HSE06 run on Si dangling bond (backed by three O) with added OH near the interface of SiO2 on Si(110), 4.3 Å into the a-SiO2 from interface 2 (remark: one site in one model; the site was built around H, so may be tight; a lower structure may be missing; not checked against measurements) finished: passivation reaction energy (negative if exothermic) exchanging atoms with O2 molecules and H2 molecules (Fermi level at mid-gap of Si) = -5.27 eV, reaction energy ΔE of defect + H2O → passivated defect + 1/2 H2 (Fermi level at Si midgap, negative when exothermic) = -2.65 eV
r2SCAN run on non-crystalline In–Ga–Zn oxide with [In]:[Ga]:[Zn] = 5:1:6, O atom (bonded to 3 In and 1 Zn; 2.72 Å from the defect) at interstitial H (charge -1; as a hydroxyl; nearest metals Zn at 2.4 Å, Zn at 2.5 Å, In at 2.6 Å, In at 2.6 Å and In at 3.1 Å) (remark: such values missed their lab check; a learned potential made the glass; it may ionize in a larger cell; metals trap two of the electrons, and in HSE06 such forms are almost never as stable as charge +1; includes a lasting rearrangement of the glass) finished: ¹⁷O quadrupolar coupling constant C_Q = 2.45 MHz, quadrupolar asymmetry parameter ηQ = 0.85
DD-PBE0 run on interstitial H in amorphous In-Ga oxide (In:Ga = 1:5), mean over samples (remark: a learned potential made the glass; not checked against measurements) finished: conduction band minimum minus the (+1/-1) transition level from the lowest formation energy over sites in each charge state (only the hydride included for -1) = -0.03 eV, depth of the thermodynamic transition level ε(+1/-1) below the CBM, using the most stable site for each charge = 0.13 eV
r2SCAN run on 1.0×10²¹ cm⁻³ P-doped SiC (polytype 4H, P63mc, C-site dopant fraction 2.08%), charge-neutral periodic doping, hexagonal site bonded to 4 silicon atoms, cell fixed to the undoped r2SCAN lattice, dopant site symmetry 3m, no spin-orbit interaction (remark: the same calculation in HSE06 missed its lab check; another form is close in energy, and other methods may prefer it) finished: computed dopant-induced band-gap change ΔEg between host-derived band edges = -0.087 eV
ωB97M-V//ωB97X-D3(BJ) run on dissociation of SbCl⁺ into Sb and Cl⁺ in the gas phase (remark: not checked against measurements) finished: E_diss at 0 K = 7.79 eV
HSE06 on r²SCAN+rVV10 geometries run on V-doped 2H-WS2 (P63/mmc) with 4.17% of W sites substituted (7.7×10²⁰ cm⁻³), bulk layered host at its undoped r2SCAN+rVV10 lattice constants, regularly spaced neutral dopants, without spin-orbit effects (remark: this method missed its lab check) finished: m*h,opt = 0.739 m_e, ωp (unscreened) = 1.20 eV
optB88-vdW//rev-vdW-DF2 run on cyclo[C(C(CH)(CH3))CCHC(CH3)(O)CHCH]* + O* → cyclo[C(C(C)(CH3))CCHC(CH3)(O)CHCH]* + OH* on Ru(10-11) (remark: not checked against measurements) finished: energy change of the surface reaction, each species adsorbed on its own = 0.43 eV
PBE0-D3(BJ)//ωB97X-D3(BJ) run on the gas-phase dissociative electron attachment e⁻ + BrF4 → BrF3 + F⁻ (remark: not checked against measurements) finished: thermochemical threshold at 0 K = -1.97 eV
optB88-vdW//rev-vdW-DF2 run on an adlayer of atomic C on Si-terminated MnP-type RhSi(011) (axes b < a < c), 1.58 nm² cell (remark: not checked against measurements) finished: E_form per adsorbate (mean, 0.6 nm⁻², reference states CH4(g), H2(g)) = 2.89 eV, E_form per adsorbate (mean, 2.5 nm⁻², reference states CH4(g), H2(g)) = 2.82 eV
r²SCAN+rVV10 run on 5-atom Al cluster on clean Si(100), p(2×2) asymmetric-dimer reconstruction, non-reacted adsorption configuration (remark: this method missed its lab check; the flat form isn't level) finished: energy of the heaped or upright form less the flat-lying form = 1.73 eV
LDA run on GaN:Gd (33.3 cat%), layered hexagonal structure with the layers fixed flat, σ = 0, single SQS configuration, Ga32Gd16N48 (remark: not checked against measurements) finished: energy difference from the wurtzite phase, E − E_wurtzite = 262.8 meV per formula unit
rev-vdW-DF2//r²SCAN+rVV10 run on hydroxylated wz-ZnO(0001) with a bridging OH density of 5.6 nm⁻², after 1.8 nm⁻² of the OH were replaced by Br, surface area of 1.08 nm² per cell (remark: a rebuilt layer, which a real surface needn't reach; the polar slab has an unscreened field) finished: ΔE_vac vs. the unmodified surface (referenced to the potential deep in the slab) = 1.38 eV